Calculated properties

Formula	Space group	Functional	Remark	E_f [eV per atom]
SnPbSeTe	P4/nmm	PBEsol	-	-0.41
Ga2AlAs2Sb	No. 44	PET-OMAD-S (machine-learned potential)	-	-0.24
HfSn2S5Se	No. 8	PET-OMAD-S+D3(BJ) (machine-learned potential)	-	-0.87
HfTi5N6	C2/m	optB88-vdW	doubtful: it includes the strain energy of another functional's geometry	-2.03
Ge3C	No. 187	PBE	-	0.58
ordered Mn3Si0.75Ge0.25	No. 221	PBEsol	doubtful	-0.33
Na2GeTeO6	No. 146	PBEsol	-	-1.64
ordered Cd0.75Hg0.25S	No. 8	SevenNet-l3i5 (machine-learned potential)	-	-0.52